Computed values

formula & case & functional & remark & ⁷¹Ga quadrupole coupling C_Q (eQV_zz/h) [MHz] & electric-field-gradient (EFG) asymmetry η \\
\hline
InGaZnO$_4$ in the amorphous state & Ga atom (bonded to 4 O; 3.80 Å from the defect) at an O vacancy holding two H (charge 0; as two H on metals; the missing O was bonded to 3 In and 1 Zn; nearest metals In at 1.8 Å, Zn at 2.0 Å, In at 2.2 Å, In at 2.6 Å and Ga at 3.5 Å) & DFT (r2SCAN) & such values missed their lab check; a learned potential made the glass; includes a lasting rearrangement of the glass & 11.5 & 0.40 \\